DFT results

r²SCAN gives a neutral V_Ca center in orthorhombic CaPtSn [Pnma, no. 62] (Ca-rich) a formation enthalpy of 2.99 eV. HSE06 gives tetragonal Mg2SiSe4 [I-4, no. 82] a calculated energy gap of 3.18 eV. r²SCAN gives FeCo8 [I4/mmm] an elongation of the equilibrium crystal shape of 1.04, an equilibrium morphology flatness of 1, a fractional area of the dominant set of symmetry-equivalent faces on the Wulff polyhedron of 43 %, a mean specific surface energy of the Wulff polyhedron of 2.528 J/m^2, a nanoparticle formation energy (size 5 nm) of 0.211 eV atom⁻¹ and a sphericity of the Wulff shape of 0.96. r²SCAN gives triclinic Ca7Zn24PdO32 (-111) [P1, no. 1] an E_surf of 0.81 J/m^2. PBEsol gives orthorhombic ZrPdSi [Pnma, no. 62] a magnetic moment per atom of 0.00 μB/atom. HSE06 predicts that vanadomalayaite (CaVSiO5) has an average volume per atom of 11.2 Å^3/atom. HSE06 predicts that maricite-type AgMgVO4 has a calculated minimum direct band gap of 4.00 eV, a density of 4.85 g/cm³ and a ΔE vs. competing phases of 13 meV/atom. r2SCAN, quasi-harmonic to first order predicts that orthorhombic ScNiZn [Cmcm, no. 63] has a mean linear thermal expansion coefficient at 300 K from r2SCAN of 12.2 ppm/K, a mean linear CTE (300–1000 K, r2SCAN) of 12.8 ppm/K, an average Grüneisen parameter at 300 K (r2SCAN) of 1.58 and a constant-volume thermal pressure coefficient at 300 K from the r2SCAN functional of 4.09 MPa/K.